Computed values

At the r2SCAN level, the (001) face of Al4AuCu (P4/mmm, no. 123) (top layer a half layer of Au, then 2 Al) shows an average surface stress (fxx + fyy)/2 (positive in tension) of 0.0 N/m.
According to r2SCAN, the (0001) surface of TaCo3 (R-3m) (ending in Ta over 3 Co) has an average surface stress (fxx + fyy)/2 (positive in tension) of 2.7 N/m.
According to r2SCAN, the (010) surface of Ca3Zn4Si4 (Immm) (ending in Ca3Zn4Si4 over Ca3Zn4Si4) has an average surface stress (fxx + fyy)/2 (positive in tension) of 0.4 N/m.
According to r²SCAN+rVV10, the (011) face of AuCsTe (Pmma, no. 51) (top layer Te, then Cs) has an average surface stress (fxx + fyy)/2 (positive in tension) of 0.1 N/m.
At the r2SCAN level, the (100) face of rock-salt cadmium(II) sulfide (top layer CdS, then CdS) shows an average surface stress (fxx + fyy)/2 (positive in tension) of 0.6 N/m.
According to r2SCAN, the (102) face of Al4Ga2PtLa (P4/mmm, no. 123) (top layer Al, then Ga) has an average surface stress (fxx + fyy)/2 (positive in tension) of 0.9 N/m.
At the r²SCAN+rVV10 level, the (201) face of antimony(III) selenide (Sb2Se3) (C2/m, no. 12) (top layer Se, then Se, Sb, Sb and Se) shows an average surface stress (fxx + fyy)/2 (positive in tension) of 0.3 N/m.
At the r²SCAN+rVV10 level, the (10-1) face of La6P5 (C2/m, no. 12) (top layer La, then La4P5) shows an average surface stress (fxx + fyy)/2 (positive in tension) of 1.0 N/m.
At the r2SCAN level, the (100) face of In2Pt (Fm-3m, no. 225) (top layer a half layer of In, then Pt) shows an average surface stress (fxx + fyy)/2 (positive in tension) of 0.4 N/m.
According to r2SCAN, the (001) face of Co2SrAs2 (I4/mmm, no. 139) (top layer a half layer of Sr, then As) has an average surface stress (fxx + fyy)/2 (positive in tension) of 0.8 N/m.
At the r2SCAN level, the (111) face of B2 ZnAu (Pm-3m, no. 221) (top layer a half layer of Au, then Zn) shows an average surface stress (fxx + fyy)/2 (positive in tension) of 1.3 N/m.
At the r²SCAN+rVV10 level, the (11-20) face of wurtzite cuprous iodide (top layer CuI, then CuI) shows an average surface stress (fxx + fyy)/2 (positive in tension) of 0.1 N/m.
According to r2SCAN, the (111) surface of Fe3Pt (Fm-3m) (ending in half a plane of Fe over Fe and Pt) has an average surface stress (fxx + fyy)/2 (positive in tension) of 1.0 N/m.
According to r2SCAN, the (011) face of Pd2Nb (Immm, no. 71) (top layer Pd, then Nb) has an average surface stress (fxx + fyy)/2 (positive in tension) of 3.3 N/m.
According to r2SCAN, the (10-1) face of alpha-lanthanum disulphide (P21/c, no. 14) (top layer La, then S) has an average surface stress (fxx + fyy)/2 (positive in tension) of 0.1 N/m.
According to r²SCAN+rVV10, the (100) face of Ge2SbS3 (P21/m, no. 11) (top layer S, then Ge) has an average surface stress (fxx + fyy)/2 (positive in tension) of 0.6 N/m.
According to r2SCAN, the (101) surface of Sr2GdO4 (Pbam) (ending in O over O and Sr) has an average surface stress (fxx + fyy)/2 (positive in tension) of -0.2 N/m.
At the r2SCAN level, the (103) face of InHf2 (I4/mmm, no. 139) (top layer InHf2, then InHf2) shows an average surface stress (fxx + fyy)/2 (positive in tension) of 1.6 N/m.
According to r2SCAN, the (11-2) surface of β-RuP4 (P-1) (ending in P over P, 2 P, P, P and 3 Ru) has an average surface stress (fxx + fyy)/2 (positive in tension) of 0.6 N/m.
According to r²SCAN+rVV10, the (10-10) surface of Cs3Nb2Br9 (P63/mmc) (ending in Br over half a plane of Cs and 4 Br) has an average surface stress (fxx + fyy)/2 (positive in tension) of 0.0 N/m.
At the r2SCAN level, the (001) face of IrTbGe2 (Immm, no. 71) (top layer a half layer of Tb, then 2 Ge) shows an average surface stress (fxx + fyy)/2 (positive in tension) of -0.8 N/m.
According to r²SCAN+U, the (0001) face of GaInMnF6 (P312, no. 149) (top layer a half layer of In, then 3 F) has an average surface stress (fxx + fyy)/2 (positive in tension) of 0.2 N/m.
At the r²SCAN+rVV10 level, the (010) face of C18H12CuKN2O2 (P-1, no. 2) (top layer H, then H (out of CH), a half layer of H, C, a half layer of C, C (out of C2H), a half layer of C, a half layer of C, H, CH (out of C2H), a half layer of C, H, N, a half layer of H, C (out of CH), H, 2 C, C and H) shows an average surface stress (fxx + fyy)/2 (positive in tension) of -0.1 N/m.
At the r²SCAN+rVV10 level, the (10-11) face of La5Sb3Br (P63/mcm, no. 193) (top layer a half layer of Br, then La) shows an average surface stress (fxx + fyy)/2 (positive in tension) of 0.6 N/m.